First-principles data

Cs2MgGe4 (F-43m) (temperature: 300, doping: 20) was studied in scattering in proportion to the density of states in r²SCAN with spin-orbit coupling, where its Seebeck coefficient with 10²⁰ electrons per cm³ at 300 K, with scattering in proportion to the density of states equals -32 μV/K and its Seebeck coefficient with 10²⁰ holes per cm³ at 300 K, with scattering in proportion to the density of states equals 388 μV/K.

KAgTe (P4/nmm) (temperature: 300, doping: 20) was studied in scattering in proportion to the density of states in r²SCAN with spin-orbit coupling, where its Seebeck coefficient with 10²⁰ electrons per cm³ at 300 K, with scattering in proportion to the density of states equals -9 μV/K and its Seebeck coefficient with 10²⁰ holes per cm³ at 300 K, with scattering in proportion to the density of states equals 72 μV/K.

NaCuSe (P4/nmm) (temperature: 300, doping: 20) was studied in scattering in proportion to the density of states in r²SCAN with spin-orbit coupling, where its Seebeck coefficient with 10²⁰ electrons per cm³ at 300 K, with scattering in proportion to the density of states equals -6 μV/K and its Seebeck coefficient with 10²⁰ holes per cm³ at 300 K, with scattering in proportion to the density of states equals 84 μV/K.

half-Heusler TiPdSn (temperature: 300, doping: 20) was studied in scattering in proportion to the density of states in r²SCAN with spin-orbit coupling, where its Seebeck coefficient with 10²⁰ electrons per cm³ at 300 K, with scattering in proportion to the density of states equals -164 μV/K and its Seebeck coefficient with 10²⁰ holes per cm³ at 300 K, with scattering in proportion to the density of states equals 196 μV/K.

Within scattering in proportion to the density of states in r²SCAN with spin-orbit coupling, RbZnAs (P63/mmc) (temperature: 300, doping: 20) is found to have a Seebeck coefficient with 10²⁰ electrons per cm³ at 300 K, with scattering in proportion to the density of states of 56 μV/K and a Seebeck coefficient with 10²⁰ holes per cm³ at 300 K, with scattering in proportion to the density of states of 11 μV/K.

Within scattering in proportion to the density of states in r²SCAN, LiZrIrSn (F-43m) (temperature: 300, doping: 20) is found to have a Seebeck coefficient with 10²⁰ electrons per cm³ at 300 K, with scattering in proportion to the density of states of -152 μV/K and a Seebeck coefficient with 10²⁰ holes per cm³ at 300 K, with scattering in proportion to the density of states of 200 μV/K.

Within scattering in proportion to the density of states in r²SCAN with spin-orbit coupling, LiCaSb (Pnma) (temperature: 300, doping: 20) is found to have a Seebeck coefficient with 10²⁰ electrons per cm³ at 300 K, with scattering in proportion to the density of states of -92 μV/K and a Seebeck coefficient with 10²⁰ holes per cm³ at 300 K, with scattering in proportion to the density of states of 17 μV/K.

Within scattering in proportion to the density of states in r²SCAN with spin-orbit coupling, silver bismuth selenide (P-3m1) (temperature: 300, doping: 20) is found to have a Seebeck coefficient with 10²⁰ electrons per cm³ at 300 K, with scattering in proportion to the density of states of -28 μV/K and a Seebeck coefficient with 10²⁰ holes per cm³ at 300 K, with scattering in proportion to the density of states of 197 μV/K.

Within scattering in proportion to the density of states in r²SCAN with spin-orbit coupling, RaTe2 (C2/c) (temperature: 300, doping: 20) is found to have a Seebeck coefficient with 10²⁰ electrons per cm³ at 300 K, with scattering in proportion to the density of states of -97 μV/K and a Seebeck coefficient with 10²⁰ holes per cm³ at 300 K, with scattering in proportion to the density of states of 206 μV/K.